Calculated properties

- BeCdSSe [P3m1], neutral Be vacancy, 36-atom cell, from the pure elements: HSE06 (remark: doubtful: it includes the strain energy of another functional's geometry) energy of formation 2.78 eV
- Hf<sub>2</sub>CSe MAX phase, neutral Hf vacancy (V<sub>Hf</sub>), 32-atom cell, chemical potentials of the pure elements: r2SCAN+SOC (remark: doubtful: it includes the strain energy of another functional's geometry) energy of formation 3.57 eV
- AgAu<sub>6</sub>V [P4/mmm, #123], neutral Au-on-vanadium antisite (Au<sub>V</sub>), 32-atom cell, chemical potentials of the pure elements: r2SCAN energy of formation 0.08 eV
- InSc<sub>3</sub>Y<sub>4</sub>N<sub>8</sub> [P2/m, #10], neutral Sc vacancy (V<sub>Sc</sub>) (site 1 of 2), 32-atom cell, chemical potentials of the pure elements: HSE06 (remark: doubtful: it includes the strain energy of another functional's geometry) energy of formation 11.04 eV
- Pd<sub>3</sub>Pt<sub>4</sub>Ir [C2/m, #12], neutral Pd-on-Ir antisite (Pd<sub>Ir</sub>), 32-atom cell, chemical potentials of the pure elements: optB88-vdW (remark: doubtful: it includes the strain energy of another functional's geometry) energy of formation -0.37 eV
- Sc2BiSe [R3m], neutral Sc vacancy (site 2 of 2), 28-atom cell, from the pure elements: PET-OMat-S (machine-learned potential) energy of formation 1.53 eV
- In<sub>4</sub>Pd<sub>3</sub>Ir [P4/mmm, #123], neutral In vacancy (V<sub>In</sub>) (next to 6 In and 8 Pd), 32-atom cell, chemical potentials of the pure elements: PET-OMAD-S (machine-learned potential) energy of formation 1.46 eV
- PtFeHf<sub>2</sub>Sb<sub>2</sub> [I-42d, #122], neutral Fe-on-Sb antisite (Fe<sub>Sb</sub>), 24-atom cell, chemical potentials of the pure elements: SevenNet-l3i5 (machine-learned potential) energy of formation 2.14 eV
- NbTaCN [P3m1, #156], neutral Ta vacancy (V<sub>Ta</sub>) (next to 3 C and 3 N), 48-atom cell, chemical potentials of the pure elements: r2SCAN+SOC (remark: doubtful: it includes the strain energy of another functional's geometry) energy of formation 3.38 eV
- Al<sub>4</sub>GaIn<sub>3</sub>As<sub>8</sub> [Pm, #6], neutral As vacancy (V<sub>As</sub>) (site 8 of 8), 32-atom cell, chemical potentials of the pure elements: PBEsol+D3(BJ) (remark: doubtful: it includes the strain energy of another functional's geometry) energy of formation 3.04 eV
- Ga<sub>6</sub>As<sub>5</sub>Sb [Pm, #6], neutral As vacancy (V<sub>As</sub>) (site 2 of 5), 48-atom cell, chemical potentials of the pure elements: r2SCAN+D3(BJ)-ATM energy of formation 3.62 eV
- Y<sub>2</sub>La<sub>2</sub>O [P4/mmm, #123], neutral native Y interstitial (Y<sub>i</sub>), 30-atom cell, chemical potentials of the pure elements: HSE06 (remark: doubtful: it includes the strain energy of another functional's geometry) energy of formation 4.16 eV